Computed values

[r2SCAN+rVV10] adsorbate-free W (110) facet, Cl atom (bonded to Mo) of intact adsorbed MoO2Cl2, areal coverage of 0.88 per square nanometer (remark: partly dissociated, with a bond stretched by over 18%; at best metastable, as a reacted form is lower): chlorine–molybdenum bond length = 2.30 Å, height along the surface normal, measured from the adsorbate-free slab's topmost heavy atom = 3.5 Å
[r2SCAN+rVV10] adsorbate-free Ru (0001) facet, Cl atom (bonded to Mo) of intact adsorbed MoCl5, areal coverage of 0.99 per square nanometer: chlorine–molybdenum bond length = 2.34 Å, height along the surface normal, measured from the adsorbate-free slab's topmost heavy atom = 4.5 Å